{"compound": "BiCuSeO(100) slab", "space_group": "P4/nmm", "system": "5.8 Å film", "method": "DFT (r2SCAN)", "workfunction [eV]": 4.0}
{"compound": "orthorhombic iron tetraboride", "system": "P_B (6-fold site), 12.5% P", "method": "DFT (PBE)", "DOS within ~0.4 eV of EF [states/eV per atom]": 0.377, "spin polarization near the Fermi level [%]": 3.27, "M_tot per cell [μ_B]": 0.460, "largest on-site spin moment [μ_B]": 0.663}
{"compound": "ordered In0.5Ga0.5N(11-20) slab", "space_group": "R3m", "system": "10.2 Å film", "method": "MACE-MPA-0+D3(BJ) (machine-learned potential)", "specific surface energy [J m-2]": 1.5}
{"compound": "NbWO4(010) slab", "space_group": "Cmmm", "system": "14.1 Å film", "method": "DFT (LDA)", "DOS within ~0.2 eV of EF [states/eV per atom]": 0.491}
{"compound": "Rh2CdSn", "space_group": "Fm-3m", "system": "neutral V_Sn, 32-atom cell, from the pure elements", "method": "WC", "remark": "doubtful: it includes the strain energy of another functional's geometry", "E_form [eV]": 2.7}
{"compound": "RhCo(11-20) slab", "space_group": "P-6m2", "system": "6.6 Å film", "method": "revPBE", "remark": "doubtful: it includes the strain energy of another functional's geometry", "specific surface energy [J m-2]": 2.3}
{"compound": "Hf3CN2", "space_group": "Immm", "system": "(001) surface, 19.3 Å film", "method": "DFT (PBEsol)", "workfunction [eV]": 2.8}
{"compound": "rock-salt SnS", "space_group": "Fm-3m", "method": "LDA (VWN)", "calculated VBM–CBM gap [eV]": 0.0, "observed": "SnS (Pnma): band gap = 1.07 eV"}
{"compound": "YRuBi", "space_group": "F-43m", "system": "neutral Bi vacancy, 24-atom cell, from the pure elements", "method": "DFT (PBE)", "E_form [eV]": 2.9}
{"compound": "InSe", "space_group": "Cm", "method": "HSE06+D3(BJ)", "calculated VBM–CBM gap [eV]": 1.0, "observed": "InSe (phase not stated): band gap = 1.3 eV (300 K)"}
{"compound": "ordered Ba0.25Sr0.75F2", "space_group": "Pm-3m", "system": "neutral Ba_i, 24-atom cell, from the pure elements", "method": "SevenNet-l3i5 (machine-learned potential)", "E_form [eV]": 4.5}
{"compound": "NaLiZn3Te4", "space_group": "P-43m", "method": "DFT (PBEsol)", "remark": "doubtful", "total (electronic + ionic) dielectric constant": 12}
{"compound": "SnPtS2Se2", "space_group": "P2/m", "system": "2D sheet, 3 layers", "method": "DFT (LDA)", "ionisation energy [eV]": 6.0}
{"compound": "HfSnSi2O8", "space_group": "Fmm2", "method": "DFT (r2SCAN)", "mean Sn–neighbor distance (4 nearest neighbors) [Å]": 1.912}
{"compound": "W4Se7S", "system": "Sb substituting for W (next to 6 Se) in a sheet, 8.33% Sb", "method": "DFT (PBE)", "remark": "doubtful", "workfunction [eV]": 4.9}
{"compound": "antifluorite potassium selenide(111) slab", "system": "12.9 Å film", "method": "DFT (LDA)", "average distance from each atom to its closest neighbor [Å]": 3.216, "slab thickness between the outermost nuclei [Å]": 10.76, "closest atom–atom distance [Å]": 3.207}
{"compound": "SnSi7C8", "space_group": "R3m", "system": "B substituting for C (site 7 of 8), 12.5% B", "method": "DFT (r2SCAN)", "cell parameter a [Å]": 3.150, "c [Å]": 63.10, "average of the 4 shortest interatomic distances from the doping site [Å]": 2.018, "relative change in volume per atom [%]": 2.672}
{"compound": "KAgO2", "space_group": "P2_1/c", "method": "MACE-MPA-0 (machine-learned potential)", "V/N [A^3/atom]": 16}
{"compound": "beta-vanadium pentoxide", "system": "2D sheet, 2 layers", "method": "rev-vdW-DF2", "remark": "doubtful", "hole effective mass (harmonic mean over directions) [mₑ]": 3.480}
{"compound": "CoCuAl(110) slab", "space_group": "F-43m", "system": "9.7 Å film", "method": "DFT (PBEsol)", "net magnetization [Bohr magnetons per atom]": 0.1}
{"compound": "Y2TaNbO8", "space_group": "P2", "method": "DFT (PBE)", "cell parameter a [Å]": 5.143, "b-axis lattice constant [Å]": 5.508, "c [Å]": 5.336, "density [g/cm^3]": 6.407, "average distance from each atom to its closest neighbor [Å]": 1.985, "β (conventional cell) [deg]": 96.30}
{"compound": "Ga2SbAs", "space_group": "Pmm2", "system": "S substituting for As (site 2 of 2), 1 in 6", "method": "DFT (PBE)", "cell parameter a [Å]": 4.257, "b-axis lattice constant [Å]": 12.76, "c [Å]": 5.955, "average of the 4 shortest interatomic distances from the doping site [Å]": 2.543, "relative change in volume per atom [%]": 0.621}
{"compound": "TiHfCN", "space_group": "P4mm", "system": "P_N (next to 1 Hf and 5 Ti), 1 in 8", "method": "DFT (PBEsol)", "DOS within ~0.4 eV of EF [states/eV per atom]": 0.264}
{"compound": "SnSi3CGe3(010) slab", "space_group": "Cm", "system": "3.8 Å film", "method": "DFT (PBEsol)", "ionisation energy [eV]": 4.9}